DFT results

Task: estimate the MACE-MPA-0 (machine-learned potential) result for tetragonal Y<sub>2</sub>SiSe in I4<sub>1</sub>/amd.
Answer: frequency of the lowest Γ-point optical mode (negative values denote imaginary frequencies) 83.03 cm-1

Q: What does r²SCAN give for rhombohedral KHCl<sub>2</sub> in R-3m?
A: The frequency of the lowest Γ-point optical mode (negative values denote imaginary frequencies) is 84.82 cm-1, the ⟨ε<sub>∞</sub>⟩ is 2.063, the mean long-wavelength refractive index is 1.437 and the extraordinary minus ordinary refractive index is 0.178.

Task: estimate the PET-MAD-S 1.6 (machine-learned potential) result for CaInO6I in P312.
Answer: frequency of the lowest Γ-point optical mode (negative values denote imaginary frequencies) 98.22 cm-1

Q: What does GFN1-xTB (tight binding) give for monoclinic ordered Ge<sub>0.25</sub>Si<sub>0.75</sub> in P2/m (-1.5% (010) biaxial strain, out-of-plane dimension fixed)?
A: The frequency of the lowest Γ-point optical mode (negative values denote imaginary frequencies) is 62.04 cm-1.

Task: estimate the GGA-PBEsol result for tetragonal HfZr<sub>2</sub>PbO<sub>8</sub> in I-42m (at a pressure of 2.5 GPa).
Answer: frequency of the lowest Γ-point optical mode (negative values denote imaginary frequencies) 57.26 cm-1, ⟨ε<sub>∞</sub>⟩ 6.060, mean long-wavelength refractive index 2.462 and extraordinary minus ordinary refractive index -0.157

Task: estimate the Stillinger-Weber (force field) result for rhombohedral ordered Cd<sub>0.5</sub>Hg<sub>0.5</sub>Se<sub>0.25</sub>Te<sub>0.75</sub> in R3m.
Answer: frequency of the lowest Γ-point optical mode (negative values denote imaginary frequencies) 30.03 cm-1

Q: What does r²SCAN give for tetragonal Hf<sub>4</sub>WCr in P4/mmm?
A: The frequency of the lowest Γ-point optical mode (negative values denote imaginary frequencies) is 48.83 cm-1.

Task: estimate the DFT-LDA result for rhombohedral ordered GeSe<sub>0.5</sub>Te<sub>0.5</sub> in R3m.
Answer: frequency of the lowest Γ-point optical mode (negative values denote imaginary frequencies) 62.82 cm-1

Q: What does r²SCAN give for tetragonal Ni<sub>4</sub>Zn<sub>3</sub>Al in I4/mmm?
A: The frequency of the lowest Γ-point optical mode (negative values denote imaginary frequencies) is 163.7 cm-1.

Q: What does MACE-MPA-0 (machine-learned potential) give for cubic Sn<sub>6</sub>SiO<sub>8</sub> in F-43m?
A: The frequency of the lowest Γ-point optical mode (negative values denote imaginary frequencies) is -46.70 cm-1.

Task: estimate the r²SCAN result for tetragonal BaO2 in I4/mmm (-3% uniaxial strain along [100]).
Answer: frequency of the lowest Γ-point optical mode (negative values denote imaginary frequencies) 175.4 cm-1, orientation-averaged phonon thermal conductivity at 300 K 5.716 W/(m·K), basal-plane (⊥ c) lattice thermal conductivity at T = 300 K 6.014 W/(m·K), κ<sub>ph</sub> ∥ c at 300 K 5.119 W/(m·K) and orientation-averaged phonon thermal conductivity at 300 K for isotopically pure material 5.738 W/(m·K)

Q: What does r²SCAN+D3(BJ) give for 1T-VSe2 in P-3m1 (-1% uniaxial strain along [0001])?
A: The frequency of the lowest Γ-point optical mode (negative values denote imaginary frequencies) is 126.3 cm-1.

Q: What does HSE give for Ni6Ga4AlIn in I4/mmm?
A: The frequency of the lowest Γ-point optical mode (negative values denote imaginary frequencies) is 71.86 cm-1.

Q: What does rev-vdW-DF2 give for rhombohedral Sb<sub>2</sub>S<sub>2</sub>Se in R-3m?
A: The frequency of the lowest Γ-point optical mode (negative values denote imaginary frequencies) is 56.52 cm-1.

Q: What does HISS give for Ni2TaAl3 in Cmmm?
A: The frequency of the lowest Γ-point optical mode (negative values denote imaginary frequencies) is 112.2 cm-1.

Q: What does r²SCAN give for monoclinic ordered MnS<sub>0.75</sub>Se<sub>0.25</sub> in Cm (remark: not the ground state)?
A: The frequency of the lowest Γ-point optical mode (negative values denote imaginary frequencies) is 54.62 cm-1.

Q: What does PET-OMAD-S (machine-learned potential) give for tetragonal Mo<sub>3</sub>NbN<sub>4</sub> in I4/mmm?
A: The frequency of the lowest Γ-point optical mode (negative values denote imaginary frequencies) is -395.2 cm-1.

Task: estimate the GGA-PBEsol result for monoclinic Sr<sub>2</sub>CAs<sub>2</sub>ClBr in Cm (uniaxial [010] strain of -1.5%).
Answer: frequency of the lowest Γ-point optical mode (negative values denote imaginary frequencies) 34.07 cm-1

Task: estimate the PET-MAD-S 1.6+D3(BJ) (machine-learned potential) result for Ca3Cd2Cu2As4 in P-3m1 (-2.25% biaxial strain in the (11-20) plane, other dimensions held).
Answer: frequency of the lowest Γ-point optical mode (negative values denote imaginary frequencies) 51.81 cm-1

Task: estimate the GGA-PBEsol result for MgZnTe2 in P-4m2 (-0.75% biaxial strain in the (001) plane).
Answer: frequency of the lowest Γ-point optical mode (negative values denote imaginary frequencies) 38.42 cm-1, ⟨ε<sub>∞</sub>⟩ 7.131, mean long-wavelength refractive index 2.670 and extraordinary minus ordinary refractive index -0.042

Task: estimate the GGA-PBEsol result for monoclinic MgPb<sub>2</sub>SnS<sub>4</sub> in P2/m (uniaxial [100] strain of -1.2%).
Answer: frequency of the lowest Γ-point optical mode (negative values denote imaginary frequencies) 42.96 cm-1

Task: estimate the EAM (force field) result for tetragonal TiTaCu in P4/nmm (at a pressure of 3 GPa).
Answer: frequency of the lowest Γ-point optical mode (negative values denote imaginary frequencies) 91.79 cm-1

Q: What does HSE give for tetragonal Sr<sub>4</sub>CoAu in P4/mmm?
A: The frequency of the lowest Γ-point optical mode (negative values denote imaginary frequencies) is 15.23 cm-1.

Q: What does SevenNet-0 (machine-learned potential) give for monoclinic TaNbV<sub>3</sub> in Cm (at a pressure of 9 GPa)?
A: The frequency of the lowest Γ-point optical mode (negative values denote imaginary frequencies) is 93.20 cm-1.